Task: estimate the GGA-PBEsol result for Cu2Pt3 (P-3m1) (on the lattice of Cu2Al3).
Answer: density of states within about 0.2 eV of the Fermi level 1.393 states/eV per atom

Task: estimate the HSE06 hybrid DFT result for rhombohedral BaAuNiGa (R3m, no. 160) (remark: without LO-TO splitting).
Answer: highest zone-center phonon 190 cm-1

Task: estimate the HSE06+D3(BJ) result for trigonal TaHfMoS₆ (P3m1, no. 156) (constrained to the TaTiMoS₆ lattice).
Answer: calculated band gap 0.0 eV

Q: What does HSE06 hybrid DFT give for Bi2Se3 (R-3c)?
A: The density is 6.943 g/cm³, the mean distance to the nearest neighbour is 2.890 Å, the lattice constant a is 7.445 Å, the lattice constant c is 19.57 Å and the mean distance from the Se site to its 8 nearest neighbours is 3.403 Å.
Experimentally, Bi2Se3 (trigonal, R-3m) has a density of 7.4 g/cm³.

Q: What does HSE06 hybrid DFT give for monoclinic Nb₆Mo (C2/m, no. 12)?
A: The calculated band gap is 0.0 eV.

Q: What does PET-OMAD-S (machine-learned potential) give for Ca2Pt5AuAl4 (Cmmm)?
A: The shear modulus (Hill average) is 63.95 GPa, the Young's modulus (Hill average) is 165.2 GPa, the highest zone-centre vibration of the computed cell is 428.6 cm⁻¹, the energy of mixing from CaPt3Al2 and CaAu3Al2 in the P6/mmm structure is 5.912 meV/atom, the Poisson's ratio (Hill average) is 0.292 and the longitudinal speed of sound in a polycrystal is 4.518 km/s.

Task: estimate the HSE06 hybrid DFT result for tetragonal Sc₂NiAl₈ (P4/mmm, no. 123).
Answer: density of states within about 0.4 eV of the Fermi level 0.253 states/eV per atom, shear modulus (Hill average) 77.01 GPa, Young's modulus (Hill average) 183.5 GPa, elastic constant C11 212.5 GPa, elastic constant C12 35.16 GPa and elastic constant C13 45.83 GPa

Task: estimate the PET-OMAD-S (machine-learned potential) result for InGaTe (P3m1) (+2% uniaxial strain along [0001]).
Answer: lowest optical phonon at the zone centre (negative if imaginary) 70.79 cm⁻¹

Task: estimate the r2SCAN meta-GGA result for orthorhombic Si₂CN₄ (Aea2, no. 41) ([001], [100] shear strain component = +1.5%).
Answer: mean distance to the nearest neighbour 1.490 Å, shortest distance from N to its first shell of neighbours 1.202 Å and longest distance from N to its first shell of neighbours 1.732 Å

Task: estimate the PET-OMAD-S (machine-learned potential) result for trigonal Ta₂W₃C₂N₃ (P3m1, no. 156).
Answer: bulk modulus 345 GPa

Task: estimate the HSE06 hybrid DFT result for rhombohedral Pb₂CdSnSe₄ (R3m, no. 160) (under uniaxial strain of +1.6% in the [0001] direction).
Answer: calculated band gap 0.7 eV

Q: What does GGA-PBEsol give for hexagonal RbZnSb (P-6m2, no. 187)?
A: The electron effective mass is 0.05 m_e.

Task: estimate the HSE06 hybrid DFT result for MoSi2-type Au₂Al ((110) in-plane biaxial strain of +2%) (remark: doubtful).
Answer: energy relative to the unstrained cell 4.477 meV/atom

Q: What does r²SCAN+D3(BJ) give for NaScBi2O6 (R3) (-1.5% biaxial strain in the (0001) plane) (remark: without LO-TO splitting)?
A: The highest zone-center phonon is 586 cm-1.

Task: estimate the r²SCAN+SOC result for L10 AuCu (P4/mmm, no. 123) (under uniaxial strain of +1% in the [100] direction).
Answer: density of states within about 0.2 eV of the Fermi level 0.281 states/eV per atom, mean Fermi velocity 9.627 10⁵ m/s and uniaxial stress, positive in tension 0.906 GPa

Q: What does vdW-DF-cx give for rhombohedral BaCdO₂ (R-3m, no. 166)?
A: The formation energy is -2.0 eV/atom.

Q: What does GGA-PBEsol give for Ti4PdAg (Cmmm) (remark: without LO-TO splitting)?
A: The highest zone-center phonon is 305 cm-1.

Task: estimate the optPBE-vdW result for rhombohedral Sb₄Se₃ (R-3m, no. 166) (remark: doubtful: differences from other cells or methods may come from unequal k-meshes, smearings or other settings).
Answer: lowest optical phonon at the zone centre (negative if imaginary) 26.30 cm⁻¹

Task: estimate the r2SCAN meta-GGA result for Ga6N2P3As (P3m1).
Answer: volume 18 Å³/atom

Q: What does r2SCAN meta-GGA give for trigonal Nb₂Ta₄Mo₃ (P-3m1, no. 164)?
A: The resistivity from phonons at 300 K (in the basal plane) is 11.87 μΩ cm, the resistivity from phonons at 300 K (along c) is 14.76 μΩ cm, the electron-phonon coupling constant λ is 0.560 and the electrons' mean free path at 300 K is 5.962 nm.

Task: estimate the HISS result for tetragonal Cs₂NaNbSe₄ (I-42m, no. 121).
Answer: calculated band gap 3.0 eV

Task: estimate the rVV10 result for trigonal Sn₃S₅Te (P3m1, no. 156) (constrained to the Zr₃S₅Te lattice).
Answer: density of states within about 0.2 eV of the Fermi level 0.272 states/eV per atom

Q: What does DFT-LDA give for Fe2C (I4/mcm)?
A: The calculated band gap is 0.0 eV.

Task: estimate the HSE06 hybrid DFT result for MgW4AlC2 (P-6m2).
Answer: volume 14 Å³/atom